DFT results

crystal & system & theory & remark & result \\
\hline
F/Ti(0001) & 1.9 F atoms/nm², most stable site & rev-vdW-DF2 & this method missed its lab check on pure metals; magnetic, but relaxed without spin & F adsorption energy relative to gas-phase HF − ½ H$_{2}$, negative when exothermic -2.92 eV \\
adatom of nitrogen on the Ti$_{5}$Si$_{3}$(0001) surface terminated by a mixed silicon–titanium layer & 2.1 N atoms/nm², most stable site & r2SCAN+rVV10 on rescaled rev-vdW-DF2 geometries & the same calculation in rev-vdW-DF2 missed its lab check on pure metals; the slab may have a lower magnetic state & N chemisorption energy (gas ref. NH$_{3}$ − 3/2 H$_{2}$, exothermic negative) -1.70 eV \\
unpassivated clean InSb(110) surface & reaction GaCH3(g) → GaCH3* (adsorption of a growth species), 1.80 nm² cell & RPBE//r2SCAN+rVV10 & not checked against measurements & energy change on adsorption ΔE -0.92 eV \\
S/W(100) & 1.2 S atoms/nm², most stable site & BEEF-vdW on rescaled rev-vdW-DF2 geometries & the same calculation in rev-vdW-DF2 missed its lab check on pure metals & adsorption energy E$_{ad}$ of sulfur with μ_S = E(H$_{2}$S) − E(H$_{2}$) (gas-phase molecules, E$_{ad}$ < 0 exothermic) -2.98 eV \\
atomic O on the stepped Ir(211) surface & 1.4 O atoms/nm², most stable site & BEEF-vdW on rescaled rev-vdW-DF2 geometries & the same calculation in rev-vdW-DF2 missed its lab check on pure metals & adsorption energy E$_{ad}$ of oxygen with μ_O = E(H$_{2}$O) − E(H$_{2}$) (gas-phase molecules, E$_{ad}$ < 0 exothermic) -0.08 eV \\
Cl/Mo(100) & 1.3 Cl atoms/nm², most stable site & r2SCAN+rVV10 on rescaled rev-vdW-DF2 geometries & the same calculation in rev-vdW-DF2 missed its lab check on pure metals & Cl adsorption energy relative to gas-phase HCl − ½ H$_{2}$, negative when exothermic -2.46 eV \\
P adsorbed on Sc-terminated ScSi(010) & axes c < a < b, 1.7 P atoms/nm², most stable site & rev-vdW-DF2 & this method missed its lab check on pure metals & P chemisorption energy (gas ref. PH$_{3}$ − 3/2 H$_{2}$, exothermic negative) -1.97 eV \\
one N2 molecule on free-standing graphene with a six-atom hole (one ring) & - & r2SCAN+rVV10 & r2SCAN+rVV10 missed its lab check on the few such cases measured; the molecule can also react with the sheet & adsorption energy E$_{ads}$ in the physisorbed state (negative when bound) -0.117 eV \\